Calculations on Mn₂RuIr₉ [P4/mmm] with r2SCAN yield an Ir–Ir nearest-neighbor distance of 2.69 Å, a first-neighbor distance r(Mn–Ir) of 2.69 Å and a first-neighbor distance r(Ru–Ir) of 2.69 Å.
Calculations on Sr₃Mn₂VO₉ [P2/c] with r²SCAN+U shifted to the HSE06 gap yield a calculated optical absorption onset relative to Eg of 0.05 eV, a direct-transition absorption onset at α = 10 × 10⁴ cm⁻¹ of 1.88 eV, an α_dir(589 nm) of 18 per μm and a photovoltaic efficiency limit of a 0.5 μm film from direct optical transitions of 31.4 %.